{"formula": "Si(100)-(2×1), with one H on each dimer atom, then modified (H replaced by Cl: 1.7 per nm²)", "case": "recoil ejection of Cl from the surface, kick along the outward normal to the Cl atom, which has 1 Cl-Si bond to the surface and is outermost, 1.18 nm² cell at 0 K", "xc": "r2SCAN molecular dynamics", "remark": "this method missed its lab check on differences between elements' cohesive energies", "critical recoil energy [eV]": 4.94, "ratio of threshold recoil energy to frozen-atom removal energy": 1.19}